Calculated properties

Q: What does r2SCAN+rVV10 give for tricarbonyl(trimethylenemethane)ruthenium adsorbed on a full inhibitor layer of trimethoxy(propyl)silane (bound by Si(nPr)(OMe)3 + H* → SiC5H13O2* + CH4O; 2.3 per nm²), less one molecule per cell, on hydroxylated ($\bar{1}$11) surface of monoclinic ZrO$_{2}$, with 4.5 bridging OH groups per nm² (A = 1.33 nm² per cell)?
A: The shortest O–Zr distance between the molecule and the surface (O in the molecule, Zr in the surface) is 2.61 Å, the vertical distance of the precursor's Ru above the undisturbed layer's highest heavy atom is -1.4 Å and the total Bader charge of the adsorbed molecule is 0.00 e.